Simulation summary

formula, symmetry, case, theory, volume [Å³/atom]
Ga6Al2Se5S3, P3m1, at 2 GPa, rev-vdW-DF2, 22.4
InGaCl6, C2, -, HSE06+D3, 25.8